* carbon, nanosheet, uniaxial ΔL/L_0 = +1% along the in-plane direction orthogonal to a shortest lattice vector: r²SCAN strain energy E_s 2.864 meV per atom, uniaxial membrane stress (negative in compression) 3.525 N/m
* cubic Mg3CTe (space group Pm-3m), (001) biaxial strain, ε = -1.2%: r²SCAN strain energy E_s 2.506 meV per atom, mean in-plane stress (negative in compression) -1.897 GPa
* rhombohedral Ni3Co3FeMn (space group R-3m), (0001) biaxial strain, ε = -1.5%: MACE-MPA-0 (machine-learned potential) strain energy E_s 6.625 meV per atom, mean in-plane stress (negative in compression) -6.518 GPa
* PdNi3SiGe3 (space group Pm), +2.4% uniaxial strain along [100]: MACE-MPA-0 (machine-learned potential) strain energy E_s 2.407 meV per atom, axial stress under uniaxial loading (tensile positive) 2.260 GPa
* cubic barium zirconate, under +0.75% shear between [001] and [110]: PET-OMAD-S (machine-learned potential) strain energy E_s 0.215 meV per atom, shear stress 0.617 GPa
* monoclinic MoWO6 (space group Pc), under +2.4% shear between [001] and [010]: GGA-PBE strain energy E_s 0.922 meV per atom, shear stress 0.843 GPa
* antiperovskite La3InN (space group Pm-3m), -1.2% biaxial strain in the (001) plane: PET-MAD-S 1.6 (machine-learned potential) strain energy E_s 3.343 meV per atom, mean in-plane stress (negative in compression) -1.681 GPa
* tetragonal TiWO4 (space group I-4m2), under biaxial strain of +2% in the (001) plane, other dimensions fixed: PET-MAD-S 1.6 (machine-learned potential) strain energy E_s 16.46 meV per atom, mean in-plane stress (negative in compression) 11.20 GPa
* tetragonal BST50 (space group P4mm), (001) biaxial strain, ε = +1.6%: r²SCAN strain energy E_s 6.275 meV per atom, mean in-plane stress (negative in compression) 4.985 GPa
* monoclinic NiCoGeSi (space group P21), under biaxial strain of -1.5% in the (100) plane, other dimensions fixed: PET-OMat-S (machine-learned potential) strain energy E_s 6.553 meV per atom, mean in-plane stress (negative in compression) -6.110 GPa
* trigonal Cd4SSeTe2 (space group P3m1), uniaxially strained by -1% along [0001]: optB88-vdW strain energy E_s 0.451 meV per atom, axial stress under uniaxial loading (tensile positive) -0.462 GPa
* rhombohedral SnInCo3S2 (space group R-3m), (11-20) biaxial strain, ε = +3%: PET-OMat-S (machine-learned potential) strain energy E_s 15.96 meV per atom, mean in-plane stress (negative in compression) 5.083 GPa
* tetragonal Zr3HfO8 (space group P-4m2), uniaxially strained by +1% along [110]: GGA-PBEsol strain energy E_s 1.373 meV per atom, axial stress under uniaxial loading (tensile positive) 4.307 GPa
* hexagonal silica (space group P6222), under +4.5% shear between [11-20] and [1-100]: non-SCC DFTB (tight binding) strain energy E_s 4.572 meV per atom, shear stress 2.511 GPa
* trigonal PbSiP2 (space group P3m1), (0001) biaxial strain, ε = +1.6%: PBE+D3 strain energy E_s 5.083 meV per atom, mean in-plane stress (negative in compression) 1.880 GPa
* TiCr3O6 (space group R3), +1% uniaxial strain along [1-100]: MACE-MPA-0 (machine-learned potential) strain energy E_s 0.551 meV per atom, axial stress under uniaxial loading (tensile positive) 1.673 GPa
* orthorhombic Al3P2As (space group Imm2), uniaxially strained by -0.75% along [001]: GFN1-xTB (tight binding) strain energy E_s 0.231 meV per atom, axial stress under uniaxial loading (tensile positive) -0.459 GPa
* monoclinic GeSi2O6 (space group C2), (001) biaxial strain, ε = +2%: rigid-ion Morse (force field) strain energy E_s 2.467 meV per atom, mean in-plane stress (negative in compression) 1.426 GPa
* HfTiS4 (space group P2/m), +0.75% shear strain between [010] and [001]: rev-vdW-DF2 strain energy E_s 0.222 meV per atom, shear stress 0.472 GPa
* tetragonal Pd2CaAs2 (space group I4/mmm), (001) biaxial strain, ε = -4.5%: r²SCAN (remark: doubtful) strain energy E_s 31.20 meV per atom
* monoclinic Ge3Si5 (space group Cm), (100) biaxial strain, ε = +3%: PET-OMat-S (machine-learned potential) strain energy E_s 19.11 meV per atom, mean in-plane stress (negative in compression) 4.339 GPa
* chalcopyrite zinc germanium arsenide, uniaxially strained by -1% along [001]: CHGNet 0.3.0 (machine-learned potential) strain energy E_s 0.140 meV per atom, axial stress under uniaxial loading (tensile positive) -0.164 GPa
* tetragonal SnRuBa2O6 (space group P4/mmm), (001) biaxial strain, ε = +1%: MACE-MPA-0 (machine-learned potential) strain energy E_s 2.128 meV per atom, mean in-plane stress (negative in compression) 2.349 GPa
* orthorhombic Bi2ZnO6 (space group Pmn21), uniaxially strained by -1.2% along [010]: GGA-PBE strain energy E_s 0.510 meV per atom, axial stress under uniaxial loading (tensile positive) -0.899 GPa